Simulation summary

According to vdW-DF-cx, rhombohedral MoSn₂SiO₆ (R3) has a net spin moment of 0.20 μ_B/atom.

According to GGA-PBEsol, Co7In (Fm-3m) has a net spin moment of 1.30 μ_B/atom.

According to LDA, orthorhombic In₃Fe₂Mn (Cmmm) has a net spin moment of 0.00 μ_B/atom.

According to HSE, orthorhombic Pt₃CoO₆ (Cmmm) (at 4 GPa) (remark: not the ground state) has a net spin moment of 0.30 μ_B/atom.